Calculated properties

DFT (PBEsol) gives B2 RhY [Pm-3m, No. 221] (uniaxial strain ∥ [001]: -0.75%) a minimum optical phonon frequency ω_min at the Γ point (imaginary modes negative) of 145.3 cm-1.
rev-vdW-DF2 gives 2H-WTe2 [P63/mmc] a ρ_calc of 9.540 g/cm^3, a mean nearest-neighbor separation of 2.737 Å, a lattice parameter along the a axis of 3.536 Å, a unit-cell parameter c of 14.12 Å and a mean Te-site bond distance (CN = 3) of 2.737 Å. Experimentally, WTe2 (Pmn21) has a density of 9.4 g/cm³.
MACE-MPA-0 (machine-learned potential) predicts that Ga6SrNa [P4/mmm, No. 123] has an atomic volume of 22 Å³ per atom.
r2SCAN meta-GGA gives InCu2ScO4 [P-3m1, No. 164] (biaxially strained by -1% in the (0001) plane) an energy relative to the unstrained structure of 1.859 meV/atom and an average in-plane stress (tensile positive) of -2.283 GPa.